First-principles data

With r²SCAN+rVV10, we obtain for monoclinic SnSc₂S₄ (C2/m) a weighted surface energy γ̄ (Wulff shape) of 0.40 J m-2, a fraction of the Wulff shape covered by the predominant {hkl} family of 49 %, a flatness of the equilibrium crystal shape of 2.43, an elongation of the equilibrium morphology of 1.05, a sphericity of the Wulff shape of 0.77 and a 5 nm particle formation energy of -1.597 eV atom⁻¹.
Calculations on hexagonal Pd₂Si (P6̄2m) with r2SCAN yield a weighted surface energy γ̄ (Wulff shape) of 1.52 J m-2, a fraction of the Wulff shape covered by the predominant {hkl} family of 44 %, a flatness of the equilibrium crystal shape of 1.03, an elongation of the equilibrium morphology of 1, a sphericity of the Wulff shape of 0.97 and a 5 nm particle formation energy of -0.517 eV atom⁻¹.
With r2SCAN, we obtain for α-MnS (Fm-3m) a weighted surface energy γ̄ (Wulff shape) of 0.44 J m-2, a fraction of the Wulff shape covered by the predominant {hkl} family of 100 %, a flatness of the equilibrium crystal shape of 1, an elongation of the equilibrium morphology of 1 and a 5 nm particle formation energy of -1.005 eV atom⁻¹.
With r²SCAN+rVV10, we obtain for orthorhombic In₂CaRb₂Cs₂As₄ (Pccm) a weighted surface energy γ̄ (Wulff shape) of 0.22 J m-2, a fraction of the Wulff shape covered by the predominant {hkl} family of 43 %, a flatness of the equilibrium crystal shape of 1.08, an elongation of the equilibrium morphology of 2.99, a sphericity of the Wulff shape of 0.74 and a 5 nm particle formation energy of -0.637 eV atom⁻¹.